Simulation summary

DFT-PBE run on L21 VRu₂Si finished: formation enthalpy = -0.55 eV per atom
r2SCAN+rVV10 run on NbOF₃ (No. 44) finished: formation enthalpy = -3.22 eV per atom